r²SCAN+rVV10 predicts that a TiRu(100)/tetragonal ZrO₂(001) stack, coincidence cell 4 (remark: this method failed a lab check: work of separation) has a work of separation per unit area of 2.42 J m-2.